{"compound": "Ta4NbVC4 (tantalum niobium vanadium carbide)", "space_group": "C2/m", "method": "DFT-PBE", "heat of formation [eV/atom]": -0.61}
{"compound": "Al3B5N8", "space_group": "Pm", "method": "SevenNet-0 (machine-learned potential)", "remark": "doubtful: it includes the strain energy of another functional's geometry", "heat of formation [eV/atom]": -0.92}
{"compound": "BiSbSe2Te", "space_group": "R3m", "method": "PBE+D3(BJ)", "heat of formation [eV/atom]": -0.28}
{"compound": "LiRhSc2", "space_group": "Fm-3m", "method": "SevenNet-0 (machine-learned potential)", "heat of formation [eV/atom]": -0.56}